Within RPBE//r2SCAN+rVV10, the etch step (*O)2SiF2 + HF(g) → (*O)SiF3 + *OH (HF breaking the Si-O back bond; once the site has reacted with 1 HF) on amorphous SiO2 with 1.4 free OH per nm² (at the Si that starts bonded to F at 1.58, F at 1.58, O at 1.59 and O at 1.60 Å, whose 1.60 Å bond breaks, 1.45 nm² cell) (remark: not checked against measurements; one patch of a glass that a learned potential made; one site of one small amorphous model; the surface is metastable, as it has a lower form) is found to have a reactant adsorption energy (negative if bound) of 0.01 eV, an energy change on forming the product from the separated reactants of -0.11 eV and a reaction energy at the most favourable site found (product relative to separated reactants) of -0.59 eV.